HISS predicts that the (001) surface plane of ZrMnSrN3 [P2_1/m, No. 11] (slab thickness = 14.6 Å) (remark: doubtful: this k-mesh is coarse for a metal) has an E_vac − EF of 2.99 eV.
PBEsol predicts that the (010) surface of Mg2ZrO4 [C2/m] (8.3 Å film) has a surface energy σ of 1.48 J m-2.